Calculated properties

RPBE on rescaled PBEsol geometries gives the step along [-12-10] on the (10-10) surface of Co (space group P63/mmc) (unreconstructed, terrace ending in a close pair of planes, one layer high, from the vicinal (40-41) surface with terraces 15.8 Å wide, lowest-energy edge termination in PBEsol, whose least coordinated atom is Co with 8 neighbours) (remark: such dipoles came out smaller than the few measured ones) a step-induced dipole moment μ per edge repeat (μ > 0 lowers the work function) of -0.011 D. LDA on rescaled PBEsol geometries gives the A step, running along a close-packed direction and exposing a square microfacet, on Ti-terminated (111) terraces of titanium mononitride (space group Fm3̄m) (unreconstructed, one layer high, from the vicinal (223) surface with terraces 12.0 Å wide, second lowest-energy edge termination in PBEsol at midway chemical potentials, whose least coordinated atom is Ti with 3 neighbours, with 0.33 more N atoms per period than the crystal and its terraces would have) (remark: such dipoles came out smaller than the few measured ones) a step-induced dipole moment μ per edge repeat (μ > 0 lowers the work function) of 0.422 D.